## CoNiAsP [P-3m1], 2 + 2 superlattice
r²SCAN results
volume: 12.9 Å³ per atom

## PdRh [Pmmm], 3:3 superlattice
LDA results
volume: 13.7 Å³ per atom

## Mg3SSe2 [I-4m2]
PBEsol results
volume: 24.9 Å³ per atom

## PtPdTe2Se2 [Pm]
optB88-vdW results
volume: 23.8 Å³ per atom

## ordered Zr0.5Ti0.5 [P-3m1], 2:2 superlattice
PET-MAD-S 1.6 (machine-learned potential) results
volume: 20.6 Å³ per atom

## ordered Ta2Mo0.5W0.5Co [P4/mmm], 1:1 superlattice
PET-OMat-S (machine-learned potential) results
volume: 15.8 Å³ per atom

## TaHfVC2 [R3m]
MACE-MPA-0 (machine-learned potential) results
volume: 12.6 Å³ per atom

## ordered ZnS0.5Te0.25Se0.25 [P-4m2], 1:1 superlattice
PBEsol results
volume: 22.0 Å³ per atom